Calculated properties

- LaYAu₄ [P4/mmm]: MACE-MPA-0 (machine-learned potential) bulk modulus 79 GPa